- Fr3CsPt2H4 in Amm2, #38, biaxially strained by +3% in the (100) plane, cell otherwise fixed: GGA-PBEsol (remark: without LO-TO splitting) top optical phonon 1947 cm-1
- BaCoNiAs2 in I-4m2, #119, in the unit cell of BaCoNiP2: GGA-PBEsol (remark: without LO-TO splitting) top optical phonon 300 cm-1
- BaCaAs2 in P-6m2: PET-OMat-S+D3(BJ) (machine-learned potential) (remark: without LO-TO splitting) top optical phonon 208 cm-1
- Mg2Pb3 in R-3m, #166: EAM (force field) (remark: doubtful: it relaxed to a cell whose proportions differ from the given one's by over 8%; without LO-TO splitting) top optical phonon 187 cm-1